DFT results

tetragonal V2Cr3 (space group I4/mmm, tetragonal); PBEsol; D(E) averaged from about 0.4 eV below to about 0.4 eV above EF 0.745 states/eV per atom
trigonal Zr2C (space group P-3m1, trigonal), V_C^0 defect, 27-atom cell; TM; D(E) averaged from about 0.4 eV below to about 0.4 eV above EF 0.865 states/eV per atom
rhombohedral ordered Hf0.6Zr0.2Ti0.2N (space group R3m, rhombohedral), V_N^0 defect (site 2 of 5), 40-atom cell; r²SCAN; D(E) averaged from about 0.4 eV below to about 0.4 eV above EF 0.336 states/eV per atom
monoclinic Ag4Sn2Se5 (space group C2/m, monoclinic); HSE06; D(E) averaged from about 0.4 eV below to about 0.4 eV above EF 0.405 states/eV per atom
cubic WAl12 (space group Im-3, cubic), Li_Al defect, 1 in 48; PBEsol; D(E) averaged from about 0.4 eV below to about 0.4 eV above EF 0.380 states/eV per atom
rhombohedral IrNiSi4 (space group R-3m, rhombohedral), Sb_Si defect (4-fold site), 1 in 16; rev-vdW-DF2; D(E) averaged from about 0.4 eV below to about 0.4 eV above EF 0.270 states/eV per atom
orthorhombic MnZnSnO4 (space group Imma, orthorhombic), Pb_Sn defect, 1 in 4; PBEsol; D(E) averaged from about 0.4 eV below to about 0.4 eV above EF 0.214 states/eV per atom
Mg2YSi2 (space group P4/mmm), neutral Mg vacancy (site 2 of 2), 30-atom cell; vdW-DF3-opt2; D(E) averaged from about 0.4 eV below to about 0.4 eV above EF 0.332 states/eV per atom
1T-SiTe2; OFR2; D(E) averaged from about 0.4 eV below to about 0.4 eV above EF 0.442 states/eV per atom
Li5Sc3 (space group Cmmm); r²SCAN; D(E) averaged from about 0.4 eV below to about 0.4 eV above EF 1.127 states/eV per atom; Voigt–Reuss–Hill shear modulus 13.67 GPa; Young's modulus (Voigt–Reuss–Hill average) 35.31 GPa; polycrystalline Poisson's ratio ν (Hill average) 0.291; polycrystalline longitudinal sound velocity 5.324 km s⁻¹; vt (polycrystal) 2.890 km s⁻¹
rhombohedral ordered Sn0.1Si0.4Ge0.5 (space group R3m, rhombohedral); GFN1-xTB (tight binding); D(E) averaged from about 0.4 eV below to about 0.4 eV above EF 0.086 states/eV per atom
rhombohedral NiCuAl3 (space group R3m, rhombohedral), V_Al^0 defect (next to 6 Al, 3 Cu and 3 Ni), 35-atom cell; r²SCAN+rVV10; D(E) averaged from about 0.4 eV below to about 0.4 eV above EF 0.377 states/eV per atom
rhombohedral SbAs3Ag4Se8 (space group R-3m, rhombohedral); v2-sregTM; D(E) averaged from about 0.4 eV below to about 0.4 eV above EF 0.143 states/eV per atom
trigonal LuPtSn (space group P31m, trigonal), V_Lu^0 defect, 27-atom cell; SOGGA11; D(E) averaged from about 0.4 eV below to about 0.4 eV above EF 0.449 states/eV per atom
L12 Fe3Ge, Na_Fe defect, 1 in 24; HSE06; D(E) averaged from about 0.4 eV below to about 0.4 eV above EF 0.299 states/eV per atom; spin polarisation near the Fermi level -29.11 %; net spin magnetisation per cell 66.92 Bohr magnetons; max. atomic spin moment ms 3.152 Bohr magnetons
tetragonal UPtGa5 (space group P4/mmm, tetragonal), Al_Ga defect (12-fold site), 5% Al; PBEsol (remark: not the ground state); D(E) averaged from about 0.4 eV below to about 0.4 eV above EF 0.965 states/eV per atom; spin polarisation near the Fermi level 40.73 %; max. atomic spin moment ms 0.877 Bohr magnetons
TiRuRhIn (space group F-43m); HSE12s; D(E) averaged from about 0.4 eV below to about 0.4 eV above EF 0.147 states/eV per atom
delta′-NbN, Re_Nb defect, 1 in 18; HSE06; D(E) averaged from about 0.4 eV below to about 0.4 eV above EF 0.097 states/eV per atom
LaPtSb (space group P63mc), neutral Sb vacancy, 24-atom cell; LDA; D(E) averaged from about 0.4 eV below to about 0.4 eV above EF 0.354 states/eV per atom
monoclinic Ta5WC6 (space group C2/m, monoclinic), N_C defect (next to 4 Ta and 2 W), 1 in 18; r²SCAN; D(E) averaged from about 0.4 eV below to about 0.4 eV above EF 0.323 states/eV per atom
MgPtTe (space group F-43m), Se substituting for Te, 1 in 8; PBEsol; D(E) averaged from about 0.4 eV below to about 0.4 eV above EF 0.195 states/eV per atom
trigonal Rh7Ni2 (space group P-31m, trigonal), Fe_Ni defect, 1 in 6; HSE06; D(E) averaged from about 0.4 eV below to about 0.4 eV above EF 0.713 states/eV per atom; spin polarisation near the Fermi level 2.19 %; net spin magnetisation per cell 17.61 Bohr magnetons; max. atomic spin moment ms 3.712 Bohr magnetons
magnetite (Fe3O4); LDA; D(E) averaged from about 0.4 eV below to about 0.4 eV above EF 0.922 states/eV per atom; spin polarisation near the Fermi level -81.16 %; max. atomic spin moment ms 3.225 Bohr magnetons; vs expt.: ordered moment 3.6 μB (single crystal, for Fe, 298 K, B (octahedral) site, possibly 1.2% Ti, room temperature uncertain)
Mn5ZnGa4 (space group P4/mmm), Ge substituting for Ga (site 1 of 2), 25% Ge; WC; D(E) averaged from about 0.4 eV below to about 0.4 eV above EF 0.603 states/eV per atom; spin polarisation near the Fermi level -32.28 %; net spin magnetisation per cell 11.78 Bohr magnetons; max. atomic spin moment ms 2.494 Bohr magnetons
tetragonal NpNi2Si2 (space group I4/mmm, tetragonal); PBEsol+SOC; D(E) averaged from about 0.4 eV below to about 0.4 eV above EF 1.488 states/eV per atom; max. atomic spin moment ms 2.959 Bohr magnetons; maximum absolute local orbital moment 2.956 Bohr magnetons
orthorhombic Zr3MoSi2 (space group Pmc2_1, orthorhombic); LDA; D(E) averaged from about 0.4 eV below to about 0.4 eV above EF 0.705 states/eV per atom
HfMnIr2 (space group Pmmm), neutral Ir vacancy (site 1 of 2), 32-atom cell; MVS; D(E) averaged from about 0.4 eV below to about 0.4 eV above EF 0.279 states/eV per atom; spin polarisation near the Fermi level -11.40 %; net spin magnetisation per cell 1.206 Bohr magnetons; max. atomic spin moment ms 4.037 Bohr magnetons
tetragonal Ca3Ag2Ga (space group P4/mmm, tetragonal), La_Ca defect (next to 8 Ag), 3.7% La; LDA; D(E) averaged from about 0.4 eV below to about 0.4 eV above EF 0.613 states/eV per atom
orthorhombic TiMo2Ge6 (space group C222, orthorhombic); r²SCAN; D(E) averaged from about 0.4 eV below to about 0.4 eV above EF 0.378 states/eV per atom
Hf3SnN2 (space group P63/mmc), neutral N vacancy, 36-atom cell; r²SCAN; D(E) averaged from about 0.4 eV below to about 0.4 eV above EF 0.299 states/eV per atom
cubic perovskite SrFeO3, Rh_Fe defect, 25% Rh; OFR2; D(E) averaged from about 0.4 eV below to about 0.4 eV above EF 0.355 states/eV per atom; spin polarisation near the Fermi level 5.49 %; net spin magnetisation per cell 11.44 Bohr magnetons; max. atomic spin moment ms 2.775 Bohr magnetons
tetragonal NiAl2O4 (space group I4_1/amd, tetragonal), Ta_Al defect, 1 in 8; r²SCAN; D(E) averaged from about 0.4 eV below to about 0.4 eV above EF 0.126 states/eV per atom; spin polarisation near the Fermi level -99.33 %; net spin magnetisation per cell 6 Bohr magnetons; max. atomic spin moment ms 1.557 Bohr magnetons